Calculated properties

tungsten triselenide (WSe3) (P6/mmm) / TPSS (remark: doubtful: it includes the strain energy of another functional's geometry) / energy of formation 0.2 eV per atom
L10 FePd (P4/mmm), spins ferromagnetic / PBE / energy of formation -0.1 eV per atom